## Si-doped t-Hf0.5Zr0.5O2 (P42/nmc, 6.25% Si on cation sites), clamped to the polar phase's (111) plane at +2% biaxial strain, in its own lowest orientation, one quasi-random Hf15Zr15Si2O64 cell
HSE06 on r²SCAN+rVV10 geometries results
remark: the same calculation in r2SCAN+rVV10 missed its lab check; the tetragonal cell is distorted, and is tetragonal only on average
energy relative to the monoclinic film: -42.9 meV per formula unit

## Si-doped t-HfO2 (P42/nmc, 6.25% Si on cation sites), clamped to the polar phase's (111) plane at +3% biaxial strain, in its own lowest orientation, one quasi-random Hf30Si2O64 cell
HSE06 on r²SCAN+rVV10 geometries results
remark: the same calculation in r2SCAN+rVV10 missed its lab check; the tetragonal cell is distorted, and is tetragonal only on average
energy relative to the monoclinic film: -20.8 meV per formula unit

## tetragonal (P42/nmc) phase of HfO2 doped with Al on 6.25% of cation sites, with 1.56% of the O sites vacant for charge compensation, clamped to the polar phase's (111) plane at +3% biaxial strain, in its own lowest orientation, one quasi-random Hf30Al2O63 cell
r²SCAN+rVV10 results
remark: this method missed its lab check; the tetragonal cell is distorted, and is tetragonal only on average
energy relative to the monoclinic film: 39.2 meV per formula unit

## Si-doped t-ZrO2 (P42/nmc, 6.25% Si on cation sites), clamped to the polar phase's (001) plane at +2% biaxial strain, in its own lowest orientation, one quasi-random Zr30Si2O64 cell
r²SCAN results
remark: the same calculation in r2SCAN+rVV10 missed its lab check; the tetragonal cell is distorted, and is tetragonal only on average
energy relative to the monoclinic film: 30.1 meV per formula unit